First-principles data

According to PBE0-D3(BJ)/SMD//B3LYP-D4, H2PO4⁻-assisted hydrolysis of the Si–N bond in Si(NHSiH3)2(NH2)-NH2 (a silicon nitride cluster model) in aqueous solution (microsolvated by 3 extra waters, 1 mol/L etchant, associative route) (remark: this method missed its lab check) has a relative Gibbs energy of the pre-reactive complex (25 °C, separated reactants as zero) of 9.4 kJ/mol, a ΔG‡(TS1) vs. separated reactants (Si–O formation, 25 °C) of 34.8 kJ/mol, a ΔG of the first intermediate (adduct) vs. separated reactants at 25 °C of -16.3 kJ/mol, a free energy of the hydrogen-transfer transition state TS2 with respect to the isolated reactants at 25 °C of 27.4 kJ/mol, a G_rel of intermediate 2 (adduct, 25 °C, reference: reactants at infinite separation) of -30.8 kJ/mol and a ΔG(TS3, Si–O formation) vs. separated reactants at 25 °C of 18.0 kJ/mol. At the GGA-PBEsol level, wurtzite AlN containing 20.8 at.% boron relative to total cations (cell and ions relaxed to zero stress, single Al38B10N48 SQS cell) shows a √(C33^D/ρ) of 11.05 km/s. According to LAK on r2SCAN geometries, a Ga atom (bonded to 4 O at 1.82 to 1.87 Å) in a-InGaZnO (In:Ga:Zn = 1:1:4) (quenched, defect-free, sample ID 1) (remark: such values missed their lab check; a learned potential made the glass) has a ⁷¹Ga NMR quadrupolar coupling parameter C_Q of -9.4 MHz. According to r2SCAN+rVV10, the removal of one surface atom as AlBr3(g) on initially bare AlN(10-10), after replacing 3.2 N per nm² by 3 Br each (simulation cell with a 0.93 nm² cross-section parallel to the surface) (remark: not checked against measurements; a rebuilt layer, which a real surface needn't reach; an upper bound) has an E_rem, lowest value among the sites found, any ligands sourced from the surface of 2.92 eV. At the scalar-relativistic Hartree-Fock level, an isolated neutral O–Au atom pair (state: lowest found, energy reference: free atoms) (remark: not checked against measurements) shows an interaction energy ΔE_int at 0.2 Å of 9864.5 eV, an interaction energy ΔE_int at 0.25 Å of 6106.9 eV, an interaction energy ΔE_int at 0.3 Å of 3952.6 eV, an interaction energy ΔE_int at 0.35 Å of 2645.3 eV, an interaction energy ΔE_int at 0.4 Å of 1840.2 eV and an interaction energy ΔE_int at 0.45 Å of 1320.3 eV. According to scalar-relativistic PBE0, an isolated pair of neutral S and Ga atoms (lowest electronic state found, relative to the separate atoms) (remark: not checked against measurements) has an interaction energy ΔE_int at 1.1 Å of 45.65 eV, an interaction energy ΔE_int at 1.2 Å of 28.75 eV, an interaction energy ΔE_int at 1.3 Å of 17.18 eV, an interaction energy ΔE_int at 1.4 Å of 9.313 eV, an interaction energy ΔE_int at 1.5 Å of 4.067 eV and an interaction energy ΔE_int at 1.6 Å of 0.667 eV. According to ωB97M-V//ωB97X-D3(BJ), the product complex of the gas-phase ligand exchange Cu(acac)2 + BH3 → CuH(acac) + BH2OC(CH3)(CHC(CH3)(O)) (doublet; acac: acetylacetonate) (remark: not checked against measurements) has an enthalpy change from the free reactants at 298 K of -86.0 kJ/mol. According to r2SCAN with HSE06 band edges, manganese at the gallium position (Mn_Ga) in beta-gallia (space group C2/m) (4i site, CN = 6 (O), mean d = 2.00 Å) (remark: such peaks were too low in GaN; this method missed its lab check on levels) has an emission maximum assuming radiative hole capture by a center of charge 0 of 1.63 eV. At the RPBE//r2SCAN+rVV10 level, the reaction Cl* + H* → HCl(g) (recombinative desorption) at neighbouring atoms of two dimers in one row (Ge-Cl and Ge-H) on otherwise H-covered Si(001)-2×1, with its top three layers of Ge (2.36 nm² cell) (remark: r2SCAN+rVV10 missed its lab check on barriers; the saddle may be that of another motion) shows a ΔE‡ of 1.60 eV, a reverse barrier from the adsorbed products of 0.16 eV and an overall reaction barrier, maximum energy rise from any state to a subsequent state, including product desorption of 1.63 eV. At the HSE level, W in place of Ga with additional F near the interface of amorphous SiO2 atop amorphous InGaZnO4 in model 2 (in the amorphous InGaZnO4, 4.0 Å away from interface 1) (remark: one site in one model; includes a wider rearrangement of the stack; an unsure charge correction; not checked against measurements) shows a binding energy versus interstitial F 7.0 Å into amorphous InGaZnO4, positive if bound, p-type limit with EF at the a-InGaZnO4 VBM of -2.14 eV, a binding energy (positive if bound) relative to interstitial F 7.0 Å into the amorphous InGaZnO4, Fermi level at mid-gap of amorphous InGaZnO4 of 0.94 eV and a binding energy relative to interstitial F 7.0 Å into amorphous InGaZnO4, bound positive, Fermi level at the amorphous InGaZnO4 conduction band edge of 0.94 eV. According to GGA-PBEsol, wurtzite AlN with B on 8.33% of the cation sites ((0001) film at +3% biaxial strain, one quasi-random Al44B4N48 cell, single domain) (remark: the same calculation in r2SCAN+rVV10 missed its lab check) has a d33,f (clamped film, out-of-plane) of 8.21 pm/V. According to PBE0-D3(BJ)//ωB97X-D3(BJ), dissociative electron ionisation of an isolated SiH2ClI molecule giving neutral SiH2Cl, I⁺ and 2 outgoing electrons (remark: not checked against measurements) has a thermodynamic threshold (T = 0 K) of 13.50 eV. According to RPBE on rescaled r2SCAN geometries, a free-standing (110) slab, 2.32 nm thick, of ruthenium monoaluminide (space group Pm-3m) (11 ML thick) (remark: functionals differ widely on its moments) has a N(EF) of 0.873 states/(eV atom). According to PBEsol at r2SCAN's lattice, N on C's site next to a vacancy of Si in 4H-SiC (space group P63mc) (4H polytype, charge -2, C1 but nearly Cs symmetry, atom: the defect's N, with 3 Si as neighbours) has a highest single-atom vibrational wavenumber with all other atoms frozen of 758 cm⁻¹. According to ωB97M(2)//PBE0-D3(BJ), the gas-phase reaction AsCl2(NH2) → AsCl2 + NH2 (remark: not checked against measurements) has a DH_298 (bond dissociation enthalpy) of 298.5 kJ/mol. At the scalar-relativistic MP2 level, an isolated neutral Cl–Sb atom pair (head-on impact, CM-frame energies, lowest electronic state obtained) (remark: not checked against measurements) shows a minimum interatomic separation R_min in a collision at 1000 eV of 0.587 angstrom. At the ωB97M-V//r2SCAN+rVV10 level, NH2 on bare beta-Si3N4(0001) (adsorbed as the whole molecule, 0.67 per square nanometre) (remark: not checked against measurements; the surface is metastable, as it has a lower form) shows a binding energy to the surface (negative if bound) of -3.32 eV. According to r2SCAN molecular dynamics, one impact of a neutral 25 eV F atom on clean Mo(110) surface (normal incidence, aimed 0.1 Å from the topmost Mo atom, impact parameters 0.10 Å to top-layer Mo and 1.47 Å to Mo lying 2.1 Å below the top, slab temperature 0 K, depth measured from the topmost host atom (negative above it)) (remark: one trajectory, not a mean) has a projectile's kinetic energy 0.5 fs into the simulation of 27.26 eV, a projectile's kinetic energy 4.3 fs into the simulation of 28.66 eV, a projectile's kinetic energy 7.9 fs into the simulation of 29.24 eV, a projectile's kinetic energy 12.8 fs into the simulation of 1.92 eV, a projectile's kinetic energy 19.7 fs into the simulation of 15.48 eV and a projectile's kinetic energy 24.8 fs into the simulation of 14.48 eV. At the PBE0-D3(BJ)//ωB97X-D3(BJ) level, the gas-phase dissociative electron attachment e⁻ + AlH2Me → AlHMe⁻ + H (remark: not checked against measurements) shows a thermodynamic threshold (T = 0 K) of 2.56 eV. At the B2GP-PLYP-D3(BJ)//ωB97X-D3(BJ) level, the gas-phase dissociative ionization e⁻ + ZnMe(iPr) → ZnMe + iPr⁺ + 2 e⁻ (remark: not checked against measurements) shows a thermodynamic threshold (T = 0 K) of 9.94 eV. At the PBEsol ΔSCF on r2SCAN+rVV10 geometries level, a C atom (in C3H10N, which has no bond to the surface; bonded to 2 H, N and C) of reacted HNEtMe (turned into C3H10N (with H from the slab, with no bond to the surface)) on α-quartz SiO2(0001) with a geminal silanol density of 9.7 nm⁻² (adsorbed at a surface density of 0.70 × 10¹⁴ per cm²) (remark: its lab check passed, but had no case like this; other products may be lower) shows a C 1s binding energy (referenced to the vacuum level of the adsorbate-free surface, calibrated to one measured line) of 292.48 eV. According to HSE, an N dangling bond bonded to three Al in the Al2O3/Al0.25Ga0.75N(0001) interfacial region (1.1 Å into the Al0.25Ga0.75N from interface 2, the N face, (000-1), of Al0.25Ga0.75N against Al2O3, total charge 0, reaction: N• + H2 → N-H + H) (remark: one path at one site in one model; the start was held apart, and is no minimum; the H2 is bound to the site; the released atom ends up bonded, not free; not checked against measurements) has a reaction energy ΔEr (EFS − EIS) of -0.75 eV. At the HSE06 on r2SCAN geometries level, an O atom (neighbours Ga at 1.92 Å (which has 3 O), Zn at 2.03 Å (4 O), In at 2.23 Å (5 O), In at 2.33 Å (5 O); 2.68 Å from the defect) at interstitial H (charge -1; as H on metal; nearest metals Ga at 1.6 Å, In at 2.2 Å, Zn at 3.5 Å, Zn at 3.8 Å and In at 4.0 Å) in amorphous InGaZnO4 of low density (4.75 g/cm³) (remark: such values missed their lab check; a learned potential made the glass; usually not the lowest form at this charge) shows a ¹⁷O C_Q of -3.33 MHz and a ηQ of 0.62. According to r²SCAN, single hydrogen atom at an oxygen vacancy site in amorphous In-Ga-Zn oxide, cation ratio In:Ga:Zn = 2:1:1 (charge -1, with H bonded to Zn at 1.80 Å, In at 1.98 Å, Zn at 2.07 Å, Zn at 2.17 Å, and 2.40 Å from the nearest O) (remark: a learned potential made the glass; this method's wavenumbers just missed their lab check) has a highest harmonic vibrational frequency of H of 1184 cm⁻¹ and a Bader charge of the hydrogen atom of -0.49 e.